formula & space group & system & method & remark & E_vac − E_VBM [eV] \\
\hline
BaScAgS₂Se (110) & Cmcm & slab thickness = 7.7 Å & vdW-DF-C09 & - & 4.41 \\
Cs₂TiF₆ (110) & Fm3̄m & slab thickness = 12.7 Å & hybrid DFT (HSE06) & - & 9.65 \\
SrAgTaS4 & P21/m & (100) surface, 11.8 Å film & hybrid DFT (HSE06) & - & 6.62 \\
SrCaAg₂As₂ (112̄0) & P3̄m1 & slab thickness = 4.5 Å & HISS & - & 3.96 \\
OsSbTe (100) & P2₁/c & slab thickness = 12.1 Å & HSE03 & - & 4.97 \\
Cd₃Zn₂SeTe₄ (010) & Imm2 & slab thickness = 8.8 Å & SOGGA & - & 5.17 \\
KLi₂Sb & - & thin (010)-oriented layer, thickness ≈ 14 Å, indices referred to the ordered cell, Na substituted for the outermost Li & hybrid DFT (HSE06) & - & 2.21 \\
monoclinic Y2O3 & C2/m & (001) surface, 5.6 Å film & DFT (r2SCAN) & - & 3.07 \\
VGaO₃ (101̄0) & P6₃/mmc & slab thickness = 8.2 Å & DFT (r2SCAN) & - & 4.86 \\
InGaP2 & R-3m & (11-20) surface, 6.0 Å film & DFT-PBEsol & - & 4.83 \\
NaZnAsO₄ (100) & I4̄ & slab thickness = 10.2 Å & DFT (LDA) & - & 6.92 \\
Mo₂Se₃Te & C2/m & two-dimensional (2D) nanosheet, thickness 1 layer & r²SCAN+D3(BJ) & doubtful & 5.62 \\
AgSbS (100) & Pnma & slab thickness = 18.5 Å & hybrid DFT (HSE06) & - & 5.13 \\
CoSb₂O₃Br₂ & - & two-dimensional (2D) nanosheet & r²SCAN+rVV10 & not the ground state & 5.73 \\
MgSn₇O₈ & Amm2 & two-dimensional (2D) nanosheet, thickness 1 layer & sX-LDA & doubtful & 5.59 \\
NaNiO6I & P312 & (11-20) surface, 7.4 Å film & DFT-PBEsol & - & 6.63 \\